ωB97M-V//ωB97X-D3(BJ) run on gaseous TeI, name: tellurium monoiodide (remark: not checked against measurements) finished: vertical ionization energy = 8.48 eV, adiabatic ionization energy = 8.48 eV, adiabatic electron affinity = 2.35 eV
r2SCAN-D4//ωB97X-D3(BJ) run on gaseous Mo(NtBu)(NH2)2, name: diamido(tert-butylimido)molybdenum (remark: not checked against measurements; a ground state's spin is unsure) finished: vertical ionization energy = 5.75 eV, adiabatic ionization energy = 5.76 eV, adiabatic electron affinity = 0.78 eV
B2GP-PLYP-D3(BJ)//ωB97X-D3(BJ) run on gaseous (CH2SiH3)2, name: 1,4-disilabutane finished: vertical ionization energy = 10.04 eV, adiabatic ionization energy = 9.04 eV
B2GP-PLYP-D3(BJ)//ωB97X-D3(BJ) run on gaseous CuCl, name: copper monochloride finished: vertical ionization energy = 10.12 eV
CCSD(T)//ωB97X-D3(BJ) run on gaseous CH2=CHCN, name: acrylonitrile finished: vertical ionization energy = 11.16 eV, adiabatic ionization energy = 10.88 eV
r2SCAN-D4//ωB97X-D3(BJ) run on gaseous GaH2Cl, name: chlorodihydridogallium (remark: this method's mean absolute error is over its lab check's limit) finished: vertical ionization energy = 10.63 eV
ωB97M-V//ωB97X-D3(BJ) run on gaseous InH(OEt), name: ethoxohydridoindium (remark: not checked against measurements) finished: vertical ionization energy = 7.83 eV, adiabatic ionization energy = 6.76 eV, vertical electron affinity = 1.35 eV, adiabatic electron affinity = 1.87 eV, anion vertical detachment energy = 2.22 eV
CCSD(T)//ωB97X-D3(BJ) run on gaseous BrF3, name: bromine trifluoride (remark: not checked against measurements) finished: vertical ionization energy = 12.29 eV, adiabatic ionization energy = 12.07 eV, vertical electron affinity = 1.42 eV, adiabatic electron affinity = 3.14 eV, anion vertical detachment energy = 4.78 eV
B2GP-PLYP-D3(BJ)//ωB97X-D3(BJ) run on gaseous RuO2Br, name: bromodioxoruthenium (remark: not checked against measurements) finished: vertical ionization energy = 9.99 eV, vertical electron affinity = 2.85 eV, adiabatic electron affinity = 3.15 eV, anion vertical detachment energy = 3.15 eV
r2SCAN-D4//ωB97X-D3(BJ) run on gaseous Co(NMe2), name: (dimethylamido)cobalt (remark: not checked against measurements; a ground state's spin is unsure; not a one-electron transition, so may not be a spectrum's first strong band) finished: vertical ionization energy = 6.65 eV
r2SCAN-D4//ωB97X-D3(BJ) run on gaseous AlCl2(PH3), name: dichloro(phosphine)aluminium (remark: not checked against measurements) finished: vertical ionization energy = 7.49 eV, adiabatic ionization energy = 6.40 eV, vertical electron affinity = 0.88 eV, adiabatic electron affinity (the anion is in loosely held pieces) = 1.65 eV, anion vertical detachment energy (the anion is in loosely held pieces) = 2.76 eV
ωB97M-V//ωB97X-D3(BJ) run on gaseous Ru(CO)3(PMe3), name: tricarbonyl(trimethylphosphine)ruthenium (remark: not checked against measurements) finished: vertical ionization energy = 7.26 eV, adiabatic ionization energy = 6.25 eV, vertical electron affinity = 0.65 eV, adiabatic electron affinity = 1.12 eV, anion vertical detachment energy = 1.88 eV
B2GP-PLYP-D3(BJ)//ωB97X-D3(BJ) run on gaseous SnBrI3, name: bromotriiodotin (remark: not checked against measurements) finished: vertical ionization energy = 9.68 eV, adiabatic ionization energy = 9.21 eV, adiabatic electron affinity = 2.75 eV
r2SCAN-D4//ωB97X-D3(BJ) run on gaseous LuH3, name: lutetium trihydride (remark: not checked against measurements) finished: vertical ionization energy = 9.22 eV, adiabatic ionization energy (the cation is rearranged) = 7.62 eV, vertical electron affinity = 0.70 eV, adiabatic electron affinity = 0.97 eV, anion vertical detachment energy = 1.08 eV
ωB97M-V//ωB97X-D3(BJ) run on gaseous YI3, name: yttrium triiodide (remark: not checked against measurements) finished: vertical ionization energy = 9.64 eV, adiabatic ionization energy = 9.05 eV, adiabatic electron affinity = 1.86 eV
r2SCAN-D4//ωB97X-D3(BJ) run on gaseous InF3(SMe2), name: (dimethyl sulfide)trifluoroindium (remark: not checked against measurements) finished: vertical ionization energy = 10.44 eV, adiabatic ionization energy (the cation is in loosely held pieces) = 9.21 eV, vertical electron affinity = 0.28 eV, adiabatic electron affinity = 1.47 eV, anion vertical detachment energy = 2.75 eV